Simulation summary

crystal	symmetry	theory	result
CoRhIr₂	I4̄m2	r²SCAN	free-carrier plasma frequency 3.16 eV; Fermi velocity vF (rms) 2.31 ×10⁵ m/s; ρ0λ product 12.5 ×10⁻¹⁶ Ω m²; ωp,min 2.99 eV; max. plasma freq. 3.24 eV; ρλ product along the best axis 11.9 ×10⁻¹⁶ Ω m²
ScMg₂Ag₃	P4/mmm	r²SCAN	free-carrier plasma frequency 5.98 eV; Fermi velocity vF (rms) 7.48 ×10⁵ m/s; ρ0λ product 11.1 ×10⁻¹⁶ Ω m²; ωp,min 5.97 eV; max. plasma freq. 5.99 eV; ρλ product along the best axis 11.1 ×10⁻¹⁶ Ω m²
BaAu₅Ga₂	Immm	r²SCAN	free-carrier plasma frequency 4.81 eV; Fermi velocity vF (rms) 7.13 ×10⁵ m/s; ρ0λ product 16.1 ×10⁻¹⁶ Ω m²; ωp,min 3.98 eV; max. plasma freq. 5.22 eV; ρλ product along the best axis 13.8 ×10⁻¹⁶ Ω m²
Mg3ZnIn12	P4/mmm	r²SCAN	free-carrier plasma frequency 7.84 eV; Fermi velocity vF (rms) 12.9 ×10⁵ m/s; ρ0λ product 10.8 ×10⁻¹⁶ Ω m²; ωp,min 7.17 eV; max. plasma freq. 8.15 eV; ρλ product along the best axis 10.1 ×10⁻¹⁶ Ω m²
Zr₂TiGa	P4/mmm	r²SCAN	free-carrier plasma frequency 2.36 eV; Fermi velocity vF (rms) 3.23 ×10⁵ m/s; ρ0λ product 30.2 ×10⁻¹⁶ Ω m²; ωp,min 2.34 eV; max. plasma freq. 2.37 eV; ρλ product along the best axis 29.8 ×10⁻¹⁶ Ω m²
Pd₃ZnSb₈	R3̄	r²SCAN	free-carrier plasma frequency 3.84 eV; Fermi velocity vF (rms) 5.34 ×10⁵ m/s; ρ0λ product 18.8 ×10⁻¹⁶ Ω m²; ωp,min 3.78 eV; max. plasma freq. 3.95 eV; ρλ product along the best axis 18.5 ×10⁻¹⁶ Ω m²
Y5Al	Cmmm	r²SCAN	free-carrier plasma frequency 2.24 eV; Fermi velocity vF (rms) 2.31 ×10⁵ m/s; ρ0λ product 24.3 ×10⁻¹⁶ Ω m²; ωp,min 1.62 eV; max. plasma freq. 2.55 eV; ρλ product along the best axis 18.3 ×10⁻¹⁶ Ω m²
Ti₄MnIr₃	I4/mmm	r²SCAN	free-carrier plasma frequency 3.65 eV; Fermi velocity vF (rms) 3.20 ×10⁵ m/s; ρ0λ product 12.5 ×10⁻¹⁶ Ω m²; ωp,min 3.30 eV; max. plasma freq. 4.27 eV; ρλ product along the best axis 8.98 ×10⁻¹⁶ Ω m²
Mg₂Ir₃PtSi₄	P4̄m2	r²SCAN	free-carrier plasma frequency 4.08 eV; Fermi velocity vF (rms) 5.33 ×10⁵ m/s; ρ0λ product 16.6 ×10⁻¹⁶ Ω m²; ωp,min 2.91 eV; max. plasma freq. 4.56 eV; ρλ product along the best axis 13.4 ×10⁻¹⁶ Ω m²
Ba₂Zn₄Ga	P2₁/m	r²SCAN	free-carrier plasma frequency 2.74 eV; Fermi velocity vF (rms) 3.50 ×10⁵ m/s; ρ0λ product 25.1 ×10⁻¹⁶ Ω m²; ωp,min 2.17 eV; max. plasma freq. 3.02 eV; ρλ product along the best axis 20.8 ×10⁻¹⁶ Ω m²
SrRh	Cmcm	r²SCAN	free-carrier plasma frequency 3.23 eV; Fermi velocity vF (rms) 4.44 ×10⁵ m/s; ρ0λ product 21.9 ×10⁻¹⁶ Ω m²; ωp,min 2.44 eV; max. plasma freq. 4.18 eV; ρλ product along the best axis 13.1 ×10⁻¹⁶ Ω m²
URhIn₅	P4/mmm	r²SCAN	free-carrier plasma frequency 3.74 eV; Fermi velocity vF (rms) 5.74 ×10⁵ m/s; ρ0λ product 21.9 ×10⁻¹⁶ Ω m²; ωp,min 3.04 eV; max. plasma freq. 4.05 eV; ρλ product along the best axis 19.4 ×10⁻¹⁶ Ω m²
Dy₄FeGa₁₂	Im3̄m	r²SCAN	free-carrier plasma frequency 4.01 eV; Fermi velocity vF (rms) 6.39 ×10⁵ m/s; ρ0λ product 21.0 ×10⁻¹⁶ Ω m²; spin polarisation of the current -23 %
Sc₅Sb₂P	Pnma	r²SCAN	free-carrier plasma frequency 1.23 eV; Fermi velocity vF (rms) 1.38 ×10⁵ m/s; ρ0λ product 48.1 ×10⁻¹⁶ Ω m²; ωp,min 1.15 eV; max. plasma freq. 1.29 eV; ρλ product along the best axis 42.7 ×10⁻¹⁶ Ω m²
LaNi₂SnSb	P4/nmm	r²SCAN	free-carrier plasma frequency 3.62 eV; Fermi velocity vF (rms) 3.68 ×10⁵ m/s; ρ0λ product 15.4 ×10⁻¹⁶ Ω m²; ωp,min 2.63 eV; max. plasma freq. 4.02 eV; ρλ product along the best axis 12.9 ×10⁻¹⁶ Ω m²
Mg₁₁Ni₄Sn₉	Cmmm	r²SCAN	free-carrier plasma frequency 5.18 eV; Fermi velocity vF (rms) 7.45 ×10⁵ m/s; ρ0λ product 14.8 ×10⁻¹⁶ Ω m²; ωp,min 4.26 eV; max. plasma freq. 6.56 eV; ρλ product along the best axis 10.0 ×10⁻¹⁶ Ω m²
Ca3TaNb2N6	C2/m	r²SCAN	free-carrier plasma frequency 4.66 eV; Fermi velocity vF (rms) 5.14 ×10⁵ m/s; ρ0λ product 12.2 ×10⁻¹⁶ Ω m²; ωp,min 3.41 eV; max. plasma freq. 5.20 eV; ρλ product along the best axis 9.75 ×10⁻¹⁶ Ω m²
ordered La₂Ga₀.₅Al₀.₅	C2/m	r²SCAN	free-carrier plasma frequency 2.97 eV; Fermi velocity vF (rms) 3.73 ×10⁵ m/s; ρ0λ product 22.9 ×10⁻¹⁶ Ω m²; ωp,min 2.04 eV; max. plasma freq. 4.05 eV; ρλ product along the best axis 13.3 ×10⁻¹⁶ Ω m²
ordered Sr₁.₅Ca₃.₅Ag₂	C2/m	r²SCAN	free-carrier plasma frequency 2.82 eV; Fermi velocity vF (rms) 3.56 ×10⁵ m/s; ρ0λ product 24.3 ×10⁻¹⁶ Ω m²; ωp,min 2.47 eV; max. plasma freq. 3.18 eV; ρλ product along the best axis 20.5 ×10⁻¹⁶ Ω m²
B2 YCd	-	r²SCAN	free-carrier plasma frequency 4.30 eV; Fermi velocity vF (rms) 4.78 ×10⁵ m/s; ρ0λ product 13.2 ×10⁻¹⁶ Ω m²
SrYGe₃	Cmcm	r²SCAN	free-carrier plasma frequency 2.86 eV; Fermi velocity vF (rms) 4.18 ×10⁵ m/s; ρ0λ product 28.6 ×10⁻¹⁶ Ω m²; ωp,min 2.11 eV; max. plasma freq. 3.76 eV; ρλ product along the best axis 17.2 ×10⁻¹⁶ Ω m²
La₈As₄PSe₃	R3̄m	r2SCAN+rVV10	free-carrier plasma frequency 3.86 eV; Fermi velocity vF (rms) 7.04 ×10⁵ m/s; ρ0λ product 23.7 ×10⁻¹⁶ Ω m²; ωp,min 3.86 eV; max. plasma freq. 3.88 eV; ρλ product along the best axis 23.7 ×10⁻¹⁶ Ω m²
SrCo2Ga2B	P4/mmm	r²SCAN	free-carrier plasma frequency 3.03 eV; Fermi velocity vF (rms) 4.05 ×10⁵ m/s; ρ0λ product 23.2 ×10⁻¹⁶ Ω m²; ωp,min 1.47 eV; max. plasma freq. 3.56 eV; ρλ product along the best axis 17.1 ×10⁻¹⁶ Ω m²
ScCuAuGa	F4̄3m	r²SCAN	free-carrier plasma frequency 5.24 eV; Fermi velocity vF (rms) 7.20 ×10⁵ m/s; ρ0λ product 13.3 ×10⁻¹⁶ Ω m²
Zr₂In₅	P4/mbm	r²SCAN	free-carrier plasma frequency 3.11 eV; Fermi velocity vF (rms) 4.14 ×10⁵ m/s; ρ0λ product 22.6 ×10⁻¹⁶ Ω m²; ωp,min 1.90 eV; max. plasma freq. 4.66 eV; ρλ product along the best axis 10.3 ×10⁻¹⁶ Ω m²
V₄W₃Mo₄	C2/m	r²SCAN	free-carrier plasma frequency 5.74 eV; Fermi velocity vF (rms) 6.18 ×10⁵ m/s; ρ0λ product 10.0 ×10⁻¹⁶ Ω m²; ωp,min 4.87 eV; max. plasma freq. 6.88 eV; ρλ product along the best axis 7.30 ×10⁻¹⁶ Ω m²
MnTeF₂	R3̄m	r2SCAN+U+rVV10	free-carrier plasma frequency 5.84 eV; Fermi velocity vF (rms) 9.03 ×10⁵ m/s; ρ0λ product 16.6 ×10⁻¹⁶ Ω m²; ωp,min 0.13 eV; max. plasma freq. 7.16 eV; ρλ product along the best axis 11.1 ×10⁻¹⁶ Ω m²
YRu₂Zn₂C	P4/mmm	r²SCAN	free-carrier plasma frequency 4.24 eV; Fermi velocity vF (rms) 5.20 ×10⁵ m/s; ρ0λ product 14.9 ×10⁻¹⁶ Ω m²; ωp,min 3.77 eV; max. plasma freq. 4.45 eV; ρλ product along the best axis 13.2 ×10⁻¹⁶ Ω m²
La₂PdCu	P2₁/m	r²SCAN	free-carrier plasma frequency 3.83 eV; Fermi velocity vF (rms) 3.90 ×10⁵ m/s; ρ0λ product 14.1 ×10⁻¹⁶ Ω m²; ωp,min 3.56 eV; max. plasma freq. 4.23 eV; ρλ product along the best axis 11.1 ×10⁻¹⁶ Ω m²
Sc₃Co₅B₂	P4/mbm	r²SCAN	free-carrier plasma frequency 2.49 eV; Fermi velocity vF (rms) 2.95 ×10⁵ m/s; ρ0λ product 25.3 ×10⁻¹⁶ Ω m²; ωp,min 1.85 eV; max. plasma freq. 3.43 eV; ρλ product along the best axis 14.4 ×10⁻¹⁶ Ω m²
PdPt5B3	C2/m	r²SCAN	free-carrier plasma frequency 4.93 eV; Fermi velocity vF (rms) 6.47 ×10⁵ m/s; ρ0λ product 13.7 ×10⁻¹⁶ Ω m²; ωp,min 3.17 eV; max. plasma freq. 5.65 eV; ρλ product along the best axis 10.8 ×10⁻¹⁶ Ω m²
La₃Au₃Zn₈	Immm	r²SCAN	free-carrier plasma frequency 3.69 eV; Fermi velocity vF (rms) 4.47 ×10⁵ m/s; ρ0λ product 17.6 ×10⁻¹⁶ Ω m²; ωp,min 2.85 eV; max. plasma freq. 4.54 eV; ρλ product along the best axis 11.8 ×10⁻¹⁶ Ω m²